Relaxed structures from a DFT study of interstitial H near the interface of SiO2 on the polar faces of Al0.25Ga0.75N

They can include metastable forms and reference structures, such as a clean host or a free molecule. Learned potentials proposed many of the starting structures, and made any amorphous part.

A periodic cell (Al40Ga118H13N150O146Si66, charge -1), relaxed in HSE06:
533
Lattice="11.0371 11.4701 0 -11.9201 11.4701 0 0.8757 -0.6175 24.9292" pbc="T T T"
N -9.18 8.837 0.437
N -2.979 7.172 0.484
N 2.302 8.832 0.455
N -3.425 18.645 0.497
N -6.854 11.061 0.587
N 4.624 11.056 0.599
N -2.078 4.154 0.69
N 3.297 5.708 0.731
N 0.164 6.44 0.716
N -6.053 7.93 0.677
N 5.424 7.927 0.7
N -2.515 15.625 0.693
N 5.799 16.356 0.737
N 2.854 17.178 0.703
N -0.28 17.911 0.702
N -0.722 9.561 0.85
N -3.694 10.325 0.844
N 0.585 14.857 0.845
N -5.679 16.356 0.756
N -1.171 21.029 0.841
N -1.108 1.132 0.938
N 1.034 3.39 0.861
N 7.782 10.319 0.855
N -10.037 11.887 0.868
N 1.44 11.879 0.873
N -1.55 12.601 0.936
N -4.696 13.368 0.881
N 6.781 13.372 0.88
N 3.699 14.153 0.947
N -7.786 14.155 0.965
Ga -1.184 7.709 1.239
Ga -7.385 9.296 1.211
Ga 4.095 9.294 1.227
Ga -1.62 19.177 1.246
Ga -0.327 4.694 1.35
Ga -3.454 5.405 1.257
Ga 1.923 7.026 1.278
Ga -4.253 8.511 1.295
Ga 7.223 8.508 1.317
Al -10.432 10.066 1.268
Al 1.053 10.06 1.288
Ga -8.173 12.307 1.331
Ga 3.304 12.313 1.322
Ga -3.889 16.874 1.261
Ga 1.481 18.497 1.26
Ga -2.469 2.391 1.417
Ga 2.789 3.964 1.438
Al 5.021 6.166 1.386
Al -1.993 10.852 1.442
Al 9.486 10.852 1.443
Ga -5.132 11.548 1.366
Ga 6.351 11.553 1.363
Ga -2.909 13.861 1.417
Ga 2.346 15.43 1.404
Ga -0.762 16.17 1.352
Al 4.577 17.638 1.364
Al 0.592 1.651 1.466
Al 0.15 13.121 1.464
Ga -6.012 14.633 1.512
Ga 5.466 14.643 1.51
N -3.451 5.449 3.242
N -1.201 7.717 3.213
N -4.303 8.485 3.228
N -7.376 9.223 3.194
N 4.108 9.222 3.225
N 1.104 9.978 3.204
N -3.884 16.918 3.246
N 1.533 18.482 3.229
N -1.638 19.185 3.22
N 0.645 21.464 3.173
N 0.623 1.645 3.326
N -0.313 4.69 3.292
N 5.008 6.213 3.284
N 1.975 7.008 3.261
N 7.162 8.481 3.263
N -2.034 10.792 3.311
N 9.439 10.795 3.312
N -5.154 11.55 3.311
N 6.33 11.559 3.309
N -8.191 12.313 3.297
N 3.285 12.319 3.289
N 0.183 13.109 3.323
N 2.361 15.448 3.327
N -0.747 16.167 3.293
N 4.562 17.686 3.253
N 2.808 3.992 3.369
N -2.948 13.875 3.357
N 8.529 13.877 3.356
N -6.012 14.671 3.421
N 5.464 14.681 3.418
Al -6.044 7.99 3.833
Ga -2.096 4.213 3.931
Al 3.264 5.743 3.914
Ga 0.164 6.48 3.878
Ga -2.968 7.221 3.892
Al 5.427 7.983 3.869
Al 2.385 8.754 3.885
Ga -0.698 9.498 3.862
Ga -3.821 10.268 3.916
Ga 7.659 10.274 3.919
Ga -6.912 10.992 3.949
Ga 4.573 11.017 3.922
Ga -9.973 11.793 3.878
Ga 1.508 11.796 3.878
Ga -1.597 12.591 3.93
Ga 9.879 12.594 3.931
Ga 3.676 14.126 3.945
Ga 0.591 14.906 3.944
Ga -2.522 15.681 3.931
Al -5.597 16.44 3.926
Al 5.863 16.458 3.938
Al 2.814 17.202 3.879
Ga -0.252 17.957 3.907
Ga -3.398 18.69 3.9
Al 1.928 20.237 3.854
Ga -1.138 20.971 3.861
Ga 1.027 3.435 3.95
Ga -4.713 13.333 3.976
Ga 6.763 13.349 3.975
Ga -7.798 14.113 3.956
N -5.988 8.047 5.701
N 2.77 17.144 5.741
N 1.896 20.268 5.732
N 3.236 5.75 5.815
N -2.942 7.243 5.842
N 5.418 8.02 5.779
N 2.406 8.733 5.811
N -0.703 9.51 5.809
N -9.992 11.826 5.821
N 1.495 11.804 5.822
N -5.592 16.438 5.82
N 5.858 16.465 5.829
N -3.389 18.715 5.85
N -1.166 20.989 5.806
N 0.991 3.449 5.878
N -2.046 4.219 5.875
N 0.19 6.45 5.85
N -3.846 10.315 5.87
N 7.615 10.31 5.873
N -6.894 10.958 5.906
N 4.596 11.001 5.885
N -1.603 12.58 5.863
N 9.87 12.586 5.865
N -4.734 13.299 5.908
N 6.741 13.314 5.907
N -7.807 14.106 5.893
N 3.673 14.102 5.882
N 0.545 14.9 5.872
N -2.472 15.687 5.875
N -0.208 17.934 5.875
Al 1.929 6.976 6.42
Al 4.145 9.248 6.446
Ga 1.055 10.028 6.447
Ga -2.049 10.781 6.443
Ga 9.423 10.782 6.443
Ga 2.334 15.413 6.439
Ga 0.6 21.51 6.429
Ga 0.611 1.626 6.466
Ga 2.781 3.949 6.453
Al -0.303 4.697 6.45
Ga -3.426 5.47 6.514
Ga 5.015 6.242 6.499
Ga -1.175 7.74 6.453
Ga -4.295 8.508 6.476
Ga 7.181 8.504 6.492
Al -7.373 9.111 6.486
Al -5.173 11.535 6.483
Al 6.319 11.56 6.48
Ga -8.215 12.279 6.478
Ga 3.257 12.306 6.474
Ga 0.17 13.09 6.465
Ga -2.94 13.867 6.453
Ga 8.532 13.872 6.454
Ga -6.025 14.649 6.488
Ga 5.445 14.681 6.485
Al -0.719 16.181 6.451
Ga -3.835 16.933 6.515
Ga 4.484 17.8 6.516
Al 1.629 18.493 6.471
Ga -1.59 19.206 6.453
H 3.229 18.983 7.118
N -0.297 4.665 8.335
N 1.928 6.959 8.325
N -0.746 16.128 8.337
N 0.643 1.579 8.41
N 2.808 3.92 8.389
N -1.205 7.767 8.4
N 4.176 9.227 8.36
N -7.285 9.28 8.424
N 1.063 10.089 8.413
N -2.044 10.767 8.381
N 9.433 10.767 8.381
N -5.156 11.585 8.381
N 6.315 11.574 8.376
N -8.254 12.362 8.437
N 3.228 12.351 8.432
N 0.204 13.046 8.409
N -2.945 13.854 8.372
N 8.532 13.854 8.374
N -6.058 14.698 8.444
N 5.424 14.692 8.444
N 2.369 15.386 8.382
N 1.441 18.415 8.408
N -1.66 19.24 8.403
N 0.621 21.56 8.407
N -3.439 5.44 8.47
N -6.39 6.226 8.545
N 5.059 6.244 8.494
N -4.346 8.481 8.452
N 7.127 8.48 8.457
N -3.888 16.912 8.468
Ga 0.112 6.46 8.929
Ga 2.38 8.759 8.903
Al -7.807 14.147 8.936
Al 3.674 14.148 8.934
Ga -0.356 17.924 8.944
Ga 1.953 20.233 8.911
Ga 1.03 3.389 9.028
Ga -2.065 4.165 9.012
Ga 3.277 5.681 9.024
Ga -3.829 10.279 8.992
Ga 7.654 10.28 8.993
Ga 4.56 11.037 9.015
Ga -6.912 11.058 9.034
Al -9.971 11.834 9.025
Al 1.508 11.838 9.027
Ga -1.614 12.571 8.963
Ga 9.863 12.571 8.962
Ga -4.711 13.379 9.016
Ga 6.762 13.377 9.014
Ga 0.592 14.864 9.025
Ga -2.507 15.631 9.013
Ga 2.849 17.153 9.029
Ga -2.974 7.238 9.096
Al 5.42 8.005 9.145
Ga -0.71 9.533 9.058
Al -5.601 16.419 9.133
Al 5.886 16.413 9.146
Ga -3.414 18.709 9.099
Ga -1.145 21.002 9.057
Al -6.061 8.007 9.157
N 2.354 8.688 10.841
N -7.838 14.194 10.778
N 3.643 14.19 10.775
N -2.046 4.103 10.926
N 0.151 6.485 10.853
N -3.792 10.291 10.914
N 7.686 10.289 10.912
N -1.624 12.585 10.867
N 9.852 12.585 10.866
N -2.492 15.573 10.927
N -0.312 17.953 10.873
N 1.912 20.165 10.854
N 0.989 3.308 10.975
N 3.201 5.722 11.01
N -2.949 7.24 11.04
N -6.949 11.033 11.031
N 4.526 11.016 11.006
N -9.944 11.853 10.981
N 1.539 11.851 10.98
N -4.666 13.385 10.966
N 6.811 13.379 10.964
N 0.547 14.778 10.973
N 2.759 17.186 11.021
N -3.397 18.71 11.041
N 5.337 8.077 11.137
N -0.663 9.575 11.059
N -5.61 16.401 11.096
N 5.877 16.391 11.114
Al 1.424 18.419 11.1
N -1.105 21.044 11.062
Al 1.871 6.951 11.154
N -6.136 8.079 11.156
Al 0.541 1.538 11.54
Ga -0.283 4.671 11.514
Ga -10.318 10.043 11.533
Ga 1.159 10.044 11.525
Ga -2.054 10.831 11.52
Ga 9.427 10.828 11.517
Ga -5.13 11.587 11.52
Ga 6.347 11.581 11.511
Ga -8.138 12.46 11.458
Ga 3.346 12.458 11.454
Al 0.102 13.012 11.54
Al -2.901 13.838 11.542
Al 8.576 13.836 11.54
Ga -0.727 16.14 11.52
Ga 2.744 3.89 11.644
Ga -6.1 14.55 11.575
Ga 5.378 14.547 11.579
Ga 2.302 15.361 11.647
Ga -3.319 5.404 11.663
Ga -1.154 7.734 11.724
Ga -4.266 8.541 11.681
Ga 7.213 8.54 11.676
Al -7.54 9.335 11.658
Al 3.937 9.329 11.654
Ga -3.762 16.875 11.66
Ga -1.598 19.204 11.736
Ga 4.97 6.216 11.792
Ga 4.526 17.685 11.797
O -6.815 13.496 13.043
O 4.653 13.481 13.042
O -8.761 9.717 13.12
O 2.719 9.696 13.11
O 0.232 0.955 13.158
H 2.795 3.785 13.169
O -0.089 5.149 13.25
H -0.933 7.851 13.242
O -0.199 12.425 13.158
O -2.598 13.608 13.234
O 8.87 13.607 13.233
H 2.35 15.224 13.17
O -4.969 11.409 13.289
O 6.49 11.397 13.281
O -0.543 16.591 13.263
H -1.414 19.332 13.257
O -2.772 5.263 13.378
O -3.938 8.925 13.446
O 7.524 8.921 13.444
O -3.229 16.729 13.38
O 4.974 6.069 13.624
O 4.536 17.531 13.63
O -2.384 11.046 13.718
O 9.08 11.046 13.718
Si -1.613 12.556 13.936
Si 9.855 12.555 13.936
Si -3.966 10.416 14.029
Si 7.5 10.413 14.025
Si -1.385 5.243 14.184
Si -1.841 16.701 14.189
Si -6.693 13.756 14.649
Si 4.778 13.754 14.647
O 3.289 7.699 14.711
Si -8.456 9.28 14.697
Si 3.02 9.276 14.696
O 2.845 19.171 14.7
O -5.527 14.9 14.809
O 5.947 14.898 14.796
O -7.077 10.055 14.949
O 4.389 10.066 14.944
Si 4.154 6.352 14.979
Si 3.708 17.825 14.976
O -1.296 4.008 15.219
O 3.014 5.218 15.242
O -1.377 6.551 15.177
O -8.171 14.179 15.158
O 3.303 14.181 15.161
O -1.759 15.471 15.233
O 2.568 16.692 15.244
O -1.824 18.013 15.178
O -0.843 1.461 15.47
O -1.278 12.929 15.472
O -4.535 10.484 15.554
O 6.934 10.482 15.551
O -6.283 12.496 15.562
O 5.193 12.499 15.565
O 1.173 3.224 15.686
O 0.724 14.702 15.683
Si 2.704 3.741 15.822
O -9.594 9.562 15.817
O 1.875 9.562 15.807
Si 2.256 15.215 15.822
O -3.714 5.583 15.909
Si -6.077 10.929 15.861
Si 5.394 10.931 15.86
O -4.153 17.047 15.923
Si -0.395 2.947 15.998
Si -0.841 14.417 16.002
Si -4.779 15.534 16.102
Si 6.696 15.54 16.086
O 5.072 6.544 16.343
O -6.414 6.551 16.344
Si -2.521 6.662 16.294
Si -2.959 18.129 16.301
O -2.834 8.257 16.534
O 8.648 8.254 16.537
O -0.561 9.658 16.657
O 7.719 14.476 16.741
O -0.999 21.126 16.658
O -3.763 14.466 16.759
Si 0.97 9.399 17.156
O -5.962 15.721 17.197
O 5.514 15.724 17.182
Si 0.533 20.87 17.161
O 2.987 3.789 17.392
Si -2.006 9.388 17.362
Si 9.477 9.387 17.362
O -6.535 10.589 17.364
O 4.935 10.585 17.362
O 2.532 15.262 17.393
O -0.835 3.043 17.567
O 8.607 10.73 17.645
O -1.274 14.51 17.573
Si 5.608 5.75 17.685
O -2.001 6.173 17.748
O -2.872 10.733 17.651
Si 5.162 17.221 17.68
O -2.437 17.645 17.756
O 1.083 7.944 17.91
O 0.643 19.416 17.918
Si -2.386 2.959 18.074
Si -2.823 14.426 18.087
O -10.042 10.546 18.232
O 1.439 10.541 18.227
O -4.547 6.269 18.507
O 6.935 6.27 18.513
Si 3.137 4.612 18.748
O 4.398 5.634 18.738
O 3.956 17.098 18.737
Si 2.692 16.08 18.751
Si -3.035 5.77 18.927
O -1.596 8.908 18.857
Si -6.525 11.026 18.917
Si 4.951 11.02 18.916
O -3.008 13.052 18.892
O 8.458 13.053 18.874
Si -3.472 17.241 18.934
O -2.035 20.383 18.86
O 1.835 5.546 18.963
Si -3.434 11.508 18.982
Si 8.043 11.507 18.973
O 1.394 17.018 18.977
O -2.872 4.158 19.066
O -7.422 12.367 19.112
O 4.058 12.364 19.112
O -3.308 15.63 19.074
O -5.005 11.423 19.21
O 6.472 11.41 19.206
Si 1.392 7.07 19.268
Si 0.951 18.543 19.277
O 3.39 3.434 19.811
O -7.014 9.739 19.794
O 4.459 9.735 19.793
Si -10.223 11.099 19.757
Si 1.253 11.094 19.753
O 2.95 14.899 19.809
O 2.115 1.175 19.967
O 2.621 7.811 20.004
O 1.672 12.64 19.961
O 2.183 19.286 20.007
Si -8.325 13.327 20.076
Si 3.152 13.322 20.074
Si -1.511 9.837 20.19
Si 9.969 9.842 20.192
O -0.278 10.867 20.174
O 11.205 10.869 20.184
O -2.556 6.489 20.285
O 0.112 6.89 20.267
O -2.805 10.778 20.285
O 8.678 10.788 20.279
O -2.996 17.961 20.293
O -0.329 18.369 20.277
Si -8.195 9.109 20.715
Si 3.279 9.103 20.715
O -9.323 10.262 20.799
O 2.149 10.255 20.798
Si -1.278 7.122 21.055
Si -1.72 18.598 21.064
O -1.413 8.713 21.324
O -1.863 20.189 21.328
O -7.56 13.369 21.492
O 3.908 13.356 21.495
O -6.128 11.221 22.104
O 5.353 11.212 22.104
O -7.834 8.663 22.238
O 3.642 8.653 22.238
O -1.371 6.462 22.561
Si -6.669 12.637 22.599
Si 4.807 12.627 22.597
O -1.817 17.938 22.571
O 5.366 4.205 23.236
O -5.319 8.639 23.159
O 6.147 8.634 23.179
O 4.924 15.673 23.212
O 1.123 18.786 23.244
O 0.003 4.285 23.296
O 1.572 7.305 23.256
O -0.439 15.758 23.29
O 2.326 16.184 23.326
O -1.263 1.921 23.386
O -2.692 4.097 23.383
O 2.768 4.7 23.355
O -4.067 6.261 23.391
O 7.405 6.259 23.409
O -5.478 13.417 23.376
O -1.703 13.395 23.386
O 5.995 13.413 23.371
O -3.133 15.575 23.396
O 1.549 0.876 23.511
Ga -5.45 10.375 23.535
Ga 6.023 10.372 23.543
O 1.111 12.336 23.512
O 4.25 18.084 23.535
O 4.682 6.613 23.56
O -2.732 8.332 23.573
O 8.735 8.331 23.579
Si 2.713 8.373 23.559
O -1.135 10.35 23.632
O 10.336 10.35 23.637
O -3.706 10.907 23.571
O 7.765 10.904 23.587
Si 2.265 19.853 23.553
Ga 1.205 5.566 23.695
Si -2.513 6.746 23.677
O -9.456 9.871 23.676
O 2.025 9.858 23.681
O -7.795 12.144 23.731
O 3.687 12.124 23.733
Ga -4.894 15.188 23.738
Ga 6.582 15.188 23.725
Ga 0.763 17.043 23.683
Si -2.96 18.216 23.689
Si -1.265 3.463 23.804
Si -5.318 7.238 23.835
Si -1.703 14.936 23.807
Si 3.775 16.551 23.835
Ga -0.194 0.592 23.89
Si 4.215 5.077 23.861
Si 6.156 7.234 23.855
Ga -0.635 12.063 23.889
Si -2.607 9.858 24.009
Si 8.867 9.854 24.018
Si -9.195 11.422 24.043
Si 2.282 11.409 24.046
H 1.938 2.754 24.767
H 0.099 9.043 24.76
H -3.858 12.718 24.787
H 7.619 12.724 24.786
H 1.473 14.217 24.751
H -0.36 20.505 24.752
H -6.819 13.57 24.882
H 4.684 13.564 24.865
